{"formula": "rock salt CuCl", "xc": "optB88-vdW", "formation energy per atom [eV per atom]": -0.44, "observed": "CuCl (F-43m): formation enthalpy -137.2 kJ/mol, or -0.711 eV/atom"}
{"formula": "GeSnSi4N8", "sg": "P1, triclinic", "case": "+2.4% uniaxial strain along [100]", "xc": "PBEsol", "remark": "doubtful", "hole effective mass (harmonic mean over directions) [m0]": 1.335}
{"formula": "Fe2Ir2O7", "sg": "Fd-3m, cubic", "xc": "r²SCAN", "largest local spin magnetic moment μ_spin [μ_B]": 4.070}
{"formula": "TiSiC2", "sg": "R3m", "case": "+1.6% uniaxial strain along [0001]", "xc": "r2SCAN+D3(BJ)-ATM", "strain-induced change in total energy [meV per atom]": 3.207, "uniaxial stress (+ tensile, − compressive) [GPa]": 5.529}
{"formula": "InSc2N3", "sg": "I4/mmm, tetragonal", "xc": "PW91", "formation energy per atom [eV per atom]": -1.43}
{"formula": "RbAgO", "sg": "I4/mmm, tetragonal", "case": "-1% biaxial strain in the (100) plane", "xc": "GLLB-SC", "conduction-band effective mass [m0]": 0.64}
{"formula": "WZr3Si4", "sg": "Pm, monoclinic", "xc": "PBE", "cell volume per atom [A^3/atom]": 16.7}
{"formula": "ordered Zr0.2Ti0.8N", "sg": "I4/m, tetragonal", "case": "+1% biaxial strain in the (001) plane", "xc": "MACE-MPA-0 (machine-learned potential)", "cell volume per atom [A^3/atom]": 10.3}
{"formula": "Ba2ZrTiO6", "sg": "P4/mmm, tetragonal", "xc": "MACE-MPA-0 (machine-learned potential)", "cell volume per atom [A^3/atom]": 14.3}
{"formula": "BN", "case": "sheet", "xc": "HSEsol", "calculated smallest direct gap [eV]": 6.065}
{"formula": "Sc3In2Al3N8", "sg": "Cm, monoclinic", "xc": "PBE", "calculated smallest direct gap [eV]": 1.874}
{"formula": "ordered InP0.5As0.5", "sg": "P-4m2, tetragonal", "case": "+2% uniaxial strain along [100]", "xc": "GFN1-xTB (tight binding)", "cell volume per atom [A^3/atom]": 27.4}